compound & space group & method & result \\
\hline
cubic intermetallic Fe$_4$Co$_3$NiAl$_8$ & Pm-3m & PET-OMat-S (machine-learned potential) & Hill-averaged shear modulus G$_H$ 114.8 GPa; isotropic Young's modulus in the Voigt–Reuss–Hill (VRH) scheme 281.8 GPa; Γ-point frequency of the computational cell's topmost phonon branch 390.3 1/cm; mixing energy relative to FeNiAl$_2$ and FeCoAl$_2$ in the Fm-3m structure -10.30 meV per atom; Hill-averaged Poisson ratio 0.227; longitudinal wave speed c$_L$ in a polycrystal 7.367 km/s \\
trigonal cadmium zinc sulfide (CdZnS$_2$) & P3m1 & PBEsol & lattice parameter a 3.937 Å; lattice constant c 6.532 Å; calculated density 4.581 g/cm³; average nearest-neighbour interatomic distance 2.373 Å; minimum interatomic distance 2.315 Å \\